{"compound": "H₃O⁺-promoted Si–O hydrolysis of the PSG cluster model Si(OH)₃-OPO(OH)₂ in water", "system": "explicit solvation by 3 further H2O, 1 mol dm⁻³ etchant, by an associative mechanism", "method": "LC-ωPBE-D3(BJ)/SMD//B3LYP-D4", "remark": "this method missed its lab check; probably too high, as the hydronium must stay beside the bond", "Gibbs energy barrier at 25 °C (largest rise from the reactants or any minimum reached first) [kJ/mol]": 57.0, "log10 of the Eyring rate per bond in s⁻¹ (25 °C, 1 mol/L of etchant)": 2.8}
{"compound": "aqueous-phase silicon–nitrogen bond hydrolysis assisted by HF in silicon nitride modeled as the SiF₃-NHSiH₃ cluster", "system": "3 additional explicit water molecules, 1 M etchant, associative pathway, not the lowest path found", "method": "ωB97M-V/SMD//B3LYP-D4", "remark": "this method missed its lab check; rough, as a constrained structure stands in for a saddle; ωB97M-V's Si-N barriers are far below those from measured etch rates", "Gibbs energy barrier at 25 °C (largest rise from the reactants or any minimum reached first) [kJ/mol]": 74.4}
{"compound": "Si–N scission of a water-solvated silicon nitride cluster (Si(NH₂)₂F-NH₂) by HF in combination with the H₃O⁺ cation", "system": "microsolvated by 3 additional H2O, c(preassociated etchant) = 1 mol/L, associative path", "method": "LC-ωPBE-D3(BJ)/SMD//B3LYP-D4", "remark": "this method missed its lab check; a lower path may exist; ωB97M-V's Si-N barriers are far below those from measured etch rates", "Gibbs energy barrier at 25 °C (largest rise from the reactants or any minimum reached first) [kJ/mol]": 60.5, "log10 of the Eyring rate per bond in s⁻¹ (25 °C, 1 mol/L of preassociated etchant)": 2.2}
{"compound": "hydrolysis of the Si–Si bond in the SiGe cluster model Si(GeH₃)(SiH₃)(OH)-SiH₃ in aqueous solution", "system": "alternative associative route rather than the lowest found, in neat water with 3 additional explicit waters", "method": "PBE0-D3(BJ)/SMD//B3LYP-D4", "remark": "this method missed its lab check", "Gibbs energy barrier at 25 °C (largest rise from the reactants or any minimum reached first) [kJ/mol]": 107.5}
{"compound": "the aqueous cleavage of the Nb-O bond of NbO(OH)2-ONbO(OH)2 (a cluster model of Nb2O5) by HF", "system": "3 further explicit waters, etchant at 1 mol/L, a path on which the metal first binds the new group", "method": "ωB97M-V/SMD//B3LYP-D4", "remark": "this method missed its lab check; a lower path may exist; the metal has fewer neighbors than in many solids, so may react far more easily than its film; the metal may hold too few waters; ωB97M-V's barriers on metals are below measured ones; forms with a further bridge, which can be much lower, were left out", "Gibbs energy barrier at 25 °C (largest rise from the reactants or any minimum reached first, even off the path) [kJ/mol]": 74.5, "log10 of the Eyring rate per bond in s⁻¹ (25 °C, 1 mol/L of etchant)": -0.3}
{"compound": "the aqueous cleavage of the Si-Si bond of SiH2(SiH3)-SiH3 (a cluster model of silicon) by HF with HCl", "system": "3 further explicit waters, etchant at 1 mol/L, its parts already together, direct path with no adduct", "method": "PBE0-D3(BJ)/SMD//B3LYP-D4", "remark": "this method missed its lab check", "Gibbs energy barrier at 25 °C (largest rise from the reactants or any minimum reached first) [kJ/mol]": 135.5, "log10 of the Eyring rate per bond in s⁻¹ (25 °C, 1 mol/L of preassociated etchant)": -10.9}
{"compound": "aqueous Si-O scission with H₂O₂ as the etching species (no O-O cleavage, Si(OSiH₃)F₂-OSiH₃ cluster for SiO₂)", "system": "explicit solvation by 3 further H2O, 1 mol dm⁻³ etchant, by an associative mechanism", "method": "PBE0-D3(BJ)/SMD//B3LYP-D4", "remark": "this method missed its lab check", "Gibbs energy barrier at 25 °C (largest rise from the reactants or any minimum reached first) [kJ/mol]": 77.8, "log10 of the Eyring rate per bond in s⁻¹ (25 °C, 1 mol/L of etchant)": -0.8}
{"compound": "H₃PO₄-assisted hydrolysis of the Ge–Si bond in the SiGe cluster model Ge(SiH₃)(OH)₂-SiH₃ in aqueous solution", "system": "reactants plus 3 explicit H2O, etchant conc. 1 M, direct non-adduct route", "method": "ωB97M-V/SMD//B3LYP-D4", "remark": "this method missed its lab check; a lower path may exist; ωB97M-V's barriers for Ge and SiGe are far above those from measured etch rates", "Gibbs energy barrier at 25 °C (largest rise from the reactants or any minimum reached first) [kJ/mol]": 174.6, "log10 of the Eyring rate per bond in s⁻¹ (25 °C, 1 mol/L of etchant)": -17.8, "log10 of the second-order Eyring rate constant per bond in L mol⁻¹ s⁻¹ (25 °C, dilute limit)": -17.8}
{"compound": "aqueous cleavage of the B-O bond of B(OH)2-OPO(OH)2 (a cluster model of borophosphosilicate glass) by acid hydrolysis with H3O⁺", "system": "explicit solvation by 3 further H2O, 1 mol dm⁻³ etchant, by an associative mechanism", "method": "LC-ωPBE-D3(BJ)/SMD//B3LYP-D4", "remark": "this method missed its lab check; probably too high, as the hydronium must stay beside the bond", "Gibbs energy barrier at 25 °C (largest rise from the reactants or any minimum reached first) [kJ/mol]": 45.8, "log10 of the Eyring rate per bond in s⁻¹ (25 °C, 1 mol/L of etchant)": 4.8}
{"compound": "aqueous oxidation of the Ge-Ge bond of Ge(GeH3)(SiH3)(OH)-GeH3 (a cluster model of SiGe) by peracetic acid", "system": "3 extra explicit waters, c(etchant) = 1 mol/L, oxidation in one step", "method": "r2SCAN-D4/SMD//B3LYP-D4", "remark": "this method missed its lab check; B3LYP-D4 and ωB97M-V disagree, so the saddle may be misplaced; ωB97M-V's barriers for Ge and SiGe are far above those from measured etch rates", "Gibbs energy barrier at 25 °C (largest rise from the reactants or any minimum reached first) [kJ/mol]": 74.0, "log10 of the Eyring rate per bond in s⁻¹ (25 °C, 1 mol/L of etchant)": -0.2}
{"compound": "Ge-H cleavage in GeH(GeH₃)₂-H by F⁻ (Ge cluster model, aqueous)", "system": "no further explicit waters, etchant at 1 mol/L, direct path with no adduct", "method": "LC-ωPBE-D3(BJ)/SMD//B3LYP-D4", "remark": "this method missed its lab check; rough, as its top isn't a saddle; with so few waters the separated reactants lie too high, so the etchant seems too reactive; ωB97M-V's barriers for Ge and SiGe are far above those from measured etch rates", "Gibbs energy barrier at 25 °C (largest rise from the reactants or any minimum reached first) [kJ/mol]": 125.5, "log10 of the Eyring rate per bond in s⁻¹ (25 °C, 1 mol/L of etchant)": -9.2}
{"compound": "reaction of H₂SO₄ with Si(OSiH₃)F₂–OSiH₃ (model compound for SiO₂) that cleaves the Si–O linkage in aqueous solution", "system": "microsolvated by 3 additional H2O, c(preassociated etchant) = 1 mol/L, associative path", "method": "LC-ωPBE-D3(BJ)/SMD//B3LYP-D4", "remark": "this method missed its lab check", "Gibbs energy barrier at 25 °C (largest rise from the reactants or any minimum reached first) [kJ/mol]": 70.7, "log10 of the Eyring rate per bond in s⁻¹ (25 °C, 1 mol/L of preassociated etchant)": 0.4}
{"compound": "Si-N bond breaking in silicon nitride (modeled by the cluster Si(NH₂)₂(OH)-NHSiH₃) by an aqueous etchant of HF plus HCl", "system": "3 additional explicit water molecules, 1 M preassociated etchant, alternative associative pathway, not the lowest path found", "method": "ωB97M-V/C-PCM//B3LYP-D4", "remark": "this method missed its lab check; the vibrations don't confirm a saddle; ωB97M-V's Si-N barriers are far below those from measured etch rates", "Gibbs energy barrier at 25 °C (largest rise from the reactants or any minimum reached first) [kJ/mol]": 43.1}
{"compound": "Si-C bond breaking in the Si(OH)₃-CH₂SiH₃ model cluster for SiC or SiCO (etchant: HF, solvent: water)", "system": "4 additional explicit water molecules, 1 M etchant, associative pathway, not the lowest path found", "method": "PBE0-D3(BJ)/SMD//B3LYP-D4", "remark": "this method missed its lab check", "Gibbs energy barrier at 25 °C (largest rise from the reactants or any minimum reached first) [kJ/mol]": 169.0}
{"compound": "the aqueous cleavage of the Hf-N bond of Hf(OH)3-NHHf(OH)3 (a cluster model of the oxidised surface of a nitride of Hf) by acid hydrolysis with H3O⁺", "system": "3 further explicit waters, etchant at 1 mol/L, hydrolysis", "method": "r2SCAN-D4/SMD//B3LYP-D4", "remark": "this method missed its lab check; rough, as its top isn't a saddle; the metal has fewer neighbors than in many solids, so may react far more easily than its film; the metal may hold too few waters; ωB97M-V's barriers on metals are below measured ones; forms with a further bridge, which can be much lower, were left out", "Gibbs energy barrier at 25 °C (largest rise from the reactants or any minimum reached first) [kJ/mol]": 53.7, "log10 of the Eyring rate per bond in s⁻¹ (25 °C, 1 mol/L of etchant)": 3.4}
{"compound": "the aqueous cleavage of the Si-Si bond of SiH(OSiH3)(SiH3)-SiH3 (a cluster model of silicon's native oxide) by HF", "system": "3 further explicit waters, etchant at 1 mol/L, associative path", "method": "DLPNO-CCSD(T)/CBS//B3LYP-D4 plus ωB97M-V/SMD solvation", "remark": "this method missed its lab check", "Gibbs energy barrier at 25 °C (largest rise from the reactants or any minimum reached first) [kJ/mol]": 104.8, "log10 of the Eyring rate per bond in s⁻¹ (25 °C, 1 mol/L of etchant)": -5.6}